Simulation summary

7-cation-layer free-standing (110) slab of NaCl-type MgO (Fm-3m), bare surfaces / r2SCAN+rVV10 (remark: not checked against measurements) / surface stress along the cell's 2.96 Å edge (positive if tensile): -4.76 N/m / surface stress perpendicular to the cell's 2.96 Å edge (positive if tensile): 6.92 N/m / magnitude of the shear surface stress along the cell's 2.96 Å edge: 0.00 N/m